Formula & Symmetry & Functional & K0 [GPa] \\
\hline
Ca16Pt7 & Fm-3m & r2SCAN & 36 \\
Tl2Mg10Cd4InAlSe16 & Pm & r2SCAN & 46 \\
Cs3Sc8Zr4O8N8 & R-3m & r2SCAN+rVV10 & 132 \\
BiInSn6Te8 & P4/mmm & r2SCAN & 42 \\
HfZr3Sn4O12 & Pc & r2SCAN & 60 \\
Co15Ge4Si26 & C2/m & r2SCAN & 189 \\
Ni3Al2Si3 & Pmmn & r2SCAN & 167 \\
KGa2Mo6N9 & P-6 & r2SCAN & 172 \\